Computed values

At the r2SCAN+rVV10 level, amorphous Hf50Al28Si22 oxide (remark: a learned potential made the glass) shows a constant-volume specific heat (harmonic approximation, 500 K) of 0.458 J g⁻¹ K⁻¹ and a constant-volume specific heat (harmonic approximation, 600 K) of 0.479 J g⁻¹ K⁻¹. At the r2SCAN+rVV10 level, a-Zr0.67Y0.26Si0.07O1.014N0.571 (remark: a learned potential made the glass) shows a constant-volume specific heat (harmonic approximation, 500 K) of 0.521 J g⁻¹ K⁻¹ and a constant-volume specific heat (harmonic approximation, 600 K) of 0.538 J g⁻¹ K⁻¹. According to r2SCAN+rVV10, a-Ge14Sb36Te50 (remark: a learned potential made the glass) has a constant-volume specific heat (harmonic approximation, 100 K) of 0.175 J g⁻¹ K⁻¹, a constant-volume specific heat (harmonic approximation, 150 K) of 0.193 J g⁻¹ K⁻¹, a constant-volume specific heat (harmonic approximation, 200 K) of 0.201 J g⁻¹ K⁻¹, a constant-volume specific heat (harmonic approximation, 250 K) of 0.205 J g⁻¹ K⁻¹, a constant-volume specific heat (harmonic approximation, 300 K) of 0.207 J g⁻¹ K⁻¹ and a constant-volume specific heat (harmonic approximation, 400 K) of 0.209 J g⁻¹ K⁻¹. At the r2SCAN+rVV10 level, a-Si17B74O9 (mass density 2.063 g cm⁻³) (remark: a learned potential made the glass) shows a constant-volume specific heat (harmonic approximation, 500 K) of 1.39 J g⁻¹ K⁻¹ and a constant-volume specific heat (harmonic approximation, 600 K) of 1.48 J g⁻¹ K⁻¹.